First-principles data

crystal, symmetry, system, method, remark, result
W4C2SiGe, P-6m2, -, HSE06, -, density of states within about 0.2 eV of the Fermi energy 0.398 states/eV per atom; Hill shear modulus 90.61 GPa; Hill Young's modulus EH 244.3 GPa; C11 370.0 GPa; C12 187.3 GPa; C13 229.2 GPa
CaYNi2, P4/mmm, -, r2SCAN, -, lowest zone-center optical phonon frequency (negative if imaginary) 93.77 cm⁻¹
BaTiP2, #166, -, PET-OMat-S (machine-learned potential), -, cell volume per atom 23 Å3/atom
Mn2CoIn, #216, -, HSE06, not the ground state, density of states within about 0.2 eV of the Fermi energy 0.521 states/eV per atom; spin polarization around the Fermi energy -58.95 %; maximum local spin moment 4.380 μB
CuAl2Se3I, Cm, at 8 GPa, r²SCAN+D3(BJ), -, ⟨ε∞⟩ 6.257; mean long-wavelength refractive index 2.501
CsH2P, Cm, -, PBEsol, -, ΔHf -0.3 eV per atom
Si2C3, #12, -, PBEsol, -, calculated band-gap energy 0.6 eV
K2NbRuO6, P4/mmm, -, MACE-MPA-0 (machine-learned potential), -, ΔHf -1.9 eV per atom
NaAlP2Se3S3, #1, -, PET-OMat-S+D3(BJ) (machine-learned potential), -, cell volume per atom 22 Å3/atom
BiSAt, P21/m, +1.5% uniaxial strain along [100], PET-MAD-S 1.6+D3(BJ) (machine-learned potential), -, lowest zone-center optical phonon frequency (negative if imaginary) 37.05 cm⁻¹
CsIrTe2, #194, -, PET-MAD-S 1.6 (machine-learned potential), -, K0 43 GPa
ThOF2 (thorium oxyfluoride), #59, -, HSE06, -, calculated Eg (direct) 6.504 eV
Nb2NiAl8, P4/mmm, -, PBEsol, -, C33 195.9 GPa; C44 78.92 GPa; Poisson's ratio (Voigt–Reuss–Hill average) 0.269; aggregate compressional wave velocity VP 7.003 km/s; polycrystalline shear wave velocity 3.939 km/s; Debye temperature from elastic constants 524.7 K
Ca2ScWS3O3, #1, -, r²SCAN+D3(BJ)-ATM, -, ΔHf -2.3 eV per atom
MgY2Rh2, #71, -, MACE-MPA-0 (machine-learned potential), -, cell volume per atom 21 Å3/atom
Sc3GaN4, #47, +1.6% equibiaxial strain in (010), HSE06, -, calculated Eg (direct) 1.591 eV
TiAgBr6, P-1, -, r2SCAN, -, ΔHf -1.0 eV per atom
Cd3Hg2S3Se2, R3m, -, PBEsol, -, C44 13.84 GPa; Poisson's ratio (Voigt–Reuss–Hill average) 0.373; aggregate compressional wave velocity VP 3.534 km/s; polycrystalline shear wave velocity 1.589 km/s; Debye temperature from elastic constants 179.1 K
PdAg3, #221, -, r2SCAN, -, electron-phonon interaction constant lambda 0.116; electron mean free path at room temperature 49.35 nm
BaIn2Se4, #97, -, HSE06, -, cell volume per atom 32 Å3/atom
MgZrIrIn, #216, under uniaxial strain of -3% in the [110] direction, PBEsol, doubtful, ⟨ε∞⟩ 20.51; mean long-wavelength refractive index 4.529
BaHfBi2, #166, +1% equibiaxial strain in (0001), HSE06, without LO-TO splitting, top zone-centre optical mode 125 cm⁻¹
Ga3Al2P3Sb2, #44, -1% equibiaxial strain in (001), r²SCAN+D3(BJ), -, calculated band-gap energy 0.5 eV
AlP, P42/mnm, "+3% biaxial strain in the (100) plane, other dimensions held", r2SCAN, -, mean nearest-neighbour (NN) spacing 2.413 Å; minimum distance from Al to its nearest neighbors 2.413 Å; longest Al–neighbour distance in the first coordination sphere 2.437 Å